Simulation summary

## monoclinic HfO2 (P2_1/c, monoclinic), complex of carbon incorporated on the oxygen sublattice and silicon incorporated on the hafnium sublattice
HSE06 results
remark: C_O–Si_Hf(+6) has rearranged away from the named sites; C_O–Si_Hf(+6) may not be converged
net spin moment (charge +6): 0 μB